Calculated properties

Calculations on the intermediate in the aqueous cleavage of the Ga-O bond of GaCl2(H2O)-OGa(OH)2(H2O) (a cluster model of Ga2O3) by HF with H3O⁺ (3 further explicit waters, etchant at 1 mol/L, its parts already together, a path on which the metal first binds the new group; at this point: with the bond whole and a new group other than water on the metal) with ωB97M-V/SMD//B3LYP-D4 yield a Ga-O Wiberg bond order (bond to the leaving group) of 0.55, an intrinsic atomic orbital charge on the central Ga of 1.10 e, an intrinsic atomic orbital charge on the leaving O of -0.82 e and a Ga-F Wiberg bond order (new bond) of 0.49.

Calculations on the third transition state in the aqueous cleavage of the Ga-O bond of Ga(OH)2(H2O)-OSn(OH)3 (a cluster model of an oxide of In, Ga, Zn or Sn, such as IGZO or ITO) by HF2⁻ (3 further explicit waters, etchant at 1 mol/L, a path on which the metal first binds the new group; at this point: Ga-O breaks) with ωB97M-V/SMD//B3LYP-D4 yield a Ga-O Wiberg bond order (bond to the leaving group) of 0.13, an intrinsic atomic orbital charge on the central Ga of 1.40 e and an intrinsic atomic orbital charge on the leaving O of -0.89 e.